Simulation summary

Compound & Symmetry & Functional & Result \\
\hline
lanthanum vanadium oxide (LaV$_{3}$O$_{9}$) & No. 11 & r²SCAN & mean Bader basin volume (La) 17.9 Å³; mean Bader basin volume (V) 7.2 Å³; mean Bader basin volume (O) 14.8 Å³ \\
Y3Ag4Al2 & C2/m & r²SCAN & mean Bader basin volume (Y) 16.6 Å³; mean Bader basin volume (Ag) 27.9 Å³; mean Bader basin volume (Al) 17.3 Å³ \\